First-principles data

(2×1) Si(100) with H on every dimer atom, one each, after 6.8 nm⁻² of the H is displaced by Br, removal of one surface atom as SiBr2(g), lateral cell area of 1.18 nm² | r2SCAN+rVV10 (remark: not checked against measurements; an upper bound) | removal energy (at the easiest site found, with any ligands taken from the surface) 5.60 eV